Crystal & Space group & Functional & Computed band gap [eV] \\
\hline
NaAgMoBr6 & P-31c & r2SCAN+U+rVV10 & 0.17 \\
Ca2MgAsP & Cmc21 & GW (G₀W₀@r2SCAN) & 2.60 \\
Al2CrLi2O8Sb & Cm, #8 & HSE06 & 4.31 \\
InV4Se8 & F-43m & r2SCAN & 0.21 \\
Br6Ti2Tl & C2/m, #12 & HSE06 & 0.78 \\
F12LaRb2Zn3 & R-3m, #166 & HSE06 & 0.00 \\
EuN7RaSi4 & P6_3mc, #186 & r2SCAN & 0.21 \\
CaF12Rb4Zn3 & Im-3m, #229 & HSE06 & 6.96 \\
As2Ba2MnO8 & P2_1/c, #14 & HSE06 & 4.07 \\
Cs2Hf(BO3)2 & R-3m & HSE06 & 5.71 \\
EuGe2Mo2N & P4/mmm, #123 & r2SCAN & 0.00 \\
AgCu4O12P3 & C2/c, #15 & HSE06 & 3.14 \\